{"compound": "TaRu2RhAl2", "space_group": "P4mm", "system": "neutral rhodium vacancy (V_Rh) (site 2 of 2), 48-atom cell, from the pure elements", "method": "GGA-PBEsol", "ΔE_f [eV]": 2.94}
{"compound": "Nb2WS5Se", "space_group": "Cm", "system": "neutral niobium vacancy (V_Nb), 36-atom cell, from the pure elements", "method": "rev-vdW-DF2", "remark": "doubtful: it includes the strain energy of another functional's geometry", "ΔE_f [eV]": 6.08}
{"compound": "K2TlInO4", "space_group": "P2/m", "system": "neutral indium-on-thallium antisite (In_Tl), 32-atom cell, from the pure elements", "method": "MACE-MPA-0 (machine-learned potential)", "ΔE_f [eV]": -2.17}
{"compound": "Na3B20", "space_group": "Cmmm", "system": "neutral boron vacancy (V_B) (site 2 of 6), 46-atom cell, B-rich", "method": "GGA-PBEsol", "ΔE_f [eV]": 3.77}
{"compound": "Ca2Cu4GaSi3", "space_group": "P-4m2", "system": "neutral Ca vacancy, 30-atom cell, from the pure elements", "method": "GGA-PBEsol", "ΔE_f [eV]": 3.79}
{"compound": "Ga6P2As3Sb", "space_group": "Pmm2", "system": "neutral phosphorus self-interstitial (P_i), 24-atom cell, from the pure elements", "method": "r²SCAN+D3(BJ)", "ΔE_f [eV]": 3.17}
{"compound": "MgZn2Se3", "space_group": "I-4m2", "system": "neutral magnesium vacancy (V_Mg), 30-atom cell, from the pure elements", "method": "r²SCAN+D3(BJ)", "ΔE_f [eV]": 5.17}
{"compound": "Mo10Si5P", "space_group": "C2", "system": "neutral Si vacancy (next to 10 Mo), 32-atom cell, from the pure elements", "method": "HSE", "remark": "doubtful: it includes the strain energy of another functional's geometry", "ΔE_f [eV]": 3.16}